{"compound": "clean Si(001)-2×1", "system": "band of the Si-Si stretch of SiH3 bonded to Si (one mode per cell) at the reacting site after the step Si2H6(g) → Si2H5* + H* (at the two atoms of one dimer (bare Si and bare C)), 2.4 nm² cell", "method": "GGA-PBEsol", "remark": "the product may have lower forms", "mean length of the stretching bonds [Å]": 2.364}
{"compound": "the aqueous equilibrium [Au(H2O)2]⁺ + NH3 ⇌ [Au(NH3)(H2O)]⁺ + H2O", "method": "PBE0-D3(BJ)/SMD//B3LYP-D4 with no outer waters", "remark": "the same calculation in ωB97M-V/SMD missed its lab check; the method's mean absolute error on like measurements is 8.8 log units", "log10 of the binding constant at 25 °C": 16.7}